Computed values

Task: estimate the r²SCAN+rVV10 result for a manganese dopant on a copper site (site 1 of 2) in ordered CuIn₀.₅Al₀.₅S₁.₅Se₀.₅ (P1, triclinic) (on 1 of 8 sublattice sites).
Answer: substitution energy E_sub 0.28 eV

Task: estimate the r²SCAN result for the (110) surface plane of La₃ZnIn₂ (P4/mmm, tetragonal) (film thickness 5.3 Å) (remark: doubtful).
Answer: N(E) within ~0.2 eV of E_F 0.921 states/eV per atom

Q: What does TASK give for a zinc dopant on a cobalt site (site 2 of 2) in Co₃Ni (I4/mmm, tetragonal) (on 1 of 24 sublattice sites)?
A: The N(E) within ~0.4 eV of E_F is 0.824 states/eV per atom, the spin polarization near the Fermi level is -71.56 %, the net magnetic moment of the simulation cell (spin only) is 48.35 μB and the maximum site-projected spin moment is 1.957 μB.

Task: estimate the r²SCANh result for a neutral vacancy on the sulfur sublattice in ordered HgS₀.₂₅Se₀.₅Te₀.₂₅ (I4̄2m, tetragonal) (32-atom simulation cell).
Answer: computed max. energy gap near E_F 0.656 eV and computed occupied-unoccupied gap 0.656 eV

Task: estimate the r²SCAN+SOC result for a neutral vacancy on the iodine sublattice in Pb₂AsI (R3m, rhombohedral) (28-atom cell, μ_i = μ_i(pure element)) (remark: doubtful: it includes the strain energy of another functional's geometry).
Answer: formation energy E_f 1.93 eV

Q: What does LDA give for the (100) surface plane of Sc₅AsTe₅ (C2/m, monoclinic) (film thickness 6.0 Å)?
A: The work function is 4.24 eV.

Task: estimate the MS0 result for Se substituting for Cd in chalcopyrite CdSiAs2 (I-42d) (1 in 10) (remark: doubtful: it includes the strain energy of another functional's geometry).
Answer: substitution energy E_sub 1.90 eV

Q: What does optB86b-vdW give for the neutral selenium self-interstitial in K₂Y₄Cu₄Se₉ (C2/m, monoclinic) (38-atom cell, μ_i = μ_i(pure element)) (remark: doubtful: it includes the strain energy of another functional's geometry)?
A: The formation energy E_f is 0.49 eV.

Q: What does LDA give for Zr₂TiS₄Se₂ (Cm, monoclinic)?
A: The computed max. energy gap near E_F is 0.238 eV and the computed occupied-unoccupied gap is 0.238 eV.

Q: What does r²SCAN give for Y₂Ni₃ (Cmce, orthorhombic)?
A: The computed band gap is 0.00 eV.

Q: What does PBEsol give for a selenium dopant on a bromine site in Tl₂PdCl₃Br (Amm2, orthorhombic) (on 1 of 4 sublattice sites) (remark: doubtful)?
A: The substitution energy E_sub is 1.69 eV.

Q: What does PBEsol give for a neutral vacancy on the selenium sublattice (site 2 of 2) in a sheet of ordered MoS₁.₂₅Se₀.₅Te₀.₂₅ (36-atom simulation cell) (remark: doubtful)?
A: The conduction band minimum below the vacuum level is 4.28 eV.

Task: estimate the r²SCAN+rVV10 result for Ca substituting for Cu in chalcopyrite CuGaS2 (I-42d) (1 in 10).
Answer: substitution energy E_sub -0.76 eV

Q: What does LDA give for the (110) surface plane of ordered Mg₁.₅Zn₀.₅Au (P4/mmm, tetragonal) (film thickness 11.7 Å)?
A: The computed band gap is 0.00 eV.

Q: What does PBEsol give for Pd₄Ni₂Pt₃ (Fmm2, orthorhombic)?
A: The mixing energy relative to Pd₄Ni₅ and Pd₄Pt₅ in the I4/mmm structure is -16.31 meV atom⁻¹, the Poisson's ratio ν_H in the Hill approximation is 0.351, the polycrystalline longitudinal sound velocity is 4.709 km/s, the transverse sound velocity v_t of the polycrystalline aggregate is 2.256 km/s and the θ_D from elastic constants is 314.2 K.

Q: What does r²SCAN give for MnNiSe2O8 (P-3m1) (remark: not the ground state)?
A: The length of lattice vector a is 5.352 angstrom and the unit-cell parameter c is 6.160 angstrom.

Task: estimate the LDA result for a copper dopant on a zinc site in Be₃ZnSe₄ (P4̄3m, cubic) (on 1 of 8 sublattice sites) (remark: doubtful).
Answer: net magnetic moment of the simulation cell (spin only) 0.080 μB and maximum site-projected spin moment 0.025 μB

Q: What does EV93 give for a neutral zinc-on-yttrium antisite defect in Y₂CoZn (Fm3̄m, cubic) (32-atom simulation cell)?
A: The N(E) within ~0.4 eV of E_F is 0.697 states/eV per atom, the spin polarization near the Fermi level is -3.28 %, the net magnetic moment of the simulation cell (spin only) is 3.733 μB and the maximum site-projected spin moment is 1.262 μB.

Task: estimate the PBEsol result for a nickel dopant on an iridium site in SrIr₂Zn (R3̄m, rhombohedral) (on 1 of 16 sublattice sites).
Answer: substitution energy E_sub -0.14 eV

Q: What does r²SCAN+SOC give for a cadmium dopant on a gallium site in Sr₅Au₂Ga (Fmmm, orthorhombic) (on 1 of 4 sublattice sites)?
A: The N(E) within ~0.4 eV of E_F is 0.738 states/eV per atom.

Task: estimate the r²SCAN result for a neutral vacancy on the titanium sublattice in ScTi₃ (P6₃/mmc, hexagonal) (Ti-rich limit, 24-atom supercell).
Answer: formation energy E_f 2.21 eV

Task: estimate the PBEsol result for C substituting for O (site 1 of 2) in Cu4O3 (I41/amd) (1 in 12) (remark: doubtful: it relaxed to a cell whose proportions differ from the given one's by over 8%).
Answer: substitution energy E_sub 3.90 eV

Task: estimate the PBEsol result for the (100) surface of Zr3Nb2N5 (C2/m) (9.2 Å film).
Answer: work function 4.41 eV

Q: What does PBEsol give for a neutral indium-on-potassium antisite defect (site 1 of 2) in K₃In₂Br₅ (I4/mmm, tetragonal) (30-atom cell, μ_i = μ_i(pure element))?
A: The formation energy E_f is 2.40 eV.

Task: estimate the HSE06 result for a neutral La vacancy in MgLaPd2 (R-3m) (64-atom cell).
Answer: N(E) within ~0.4 eV of E_F 0.380 states/eV per atom

Task: estimate the MACE-MPA-0 (machine-learned potential) result for the (110) surface plane of Ce₂AuP₂O (C2/m, monoclinic) (film thickness 3.9 Å).
Answer: γ_surf 0.91 J/m^2

Q: What does HSE06 give for a film, in (112̄0) orientation, of CsReCl₆ (thickness ≈ 14 Å, indices referred to the ordered cell, I substituted for the outermost Cl)?
A: The maximum site-projected spin moment is 1.435 μB.

Q: What does PET-OMAD-S (machine-learned potential) give for the (112̄0) surface plane of ScPt₂Zn (P6₃/mmc, hexagonal) (film thickness 10.6 Å)?
A: The γ_surf is 1.49 J/m^2.

Task: estimate the r²SCAN result for Mn₂PtNi₉ (P3̄m1, trigonal).
Answer: N(E) within ~0.4 eV of E_F 0.813 states/eV per atom, spin polarization near the Fermi level -53.24 % and maximum site-projected spin moment 3.667 μB

Task: estimate the PET-OMat-S (machine-learned potential) result for SrLa₃Li₂ (P4/mmm, tetragonal).
Answer: atomic volume 34.4 A^3/atom

Q: What does r²SCAN give for a neutral vacancy on the tin sublattice (site 2 of 3) in ordered Sn₀.₃₁₂₅Ge₀.₆₈₇₅ (P4̄m2, tetragonal) (32-atom simulation cell) (remark: doubtful)?
A: The net magnetic moment of the simulation cell (spin only) is 0.372 μB and the maximum site-projected spin moment is 0.032 μB.

Q: What does OFR2 give for the (001) surface plane of AgZn₄ (Immm, orthorhombic) (film thickness 20.4 Å)?
A: The work function is 4.04 eV.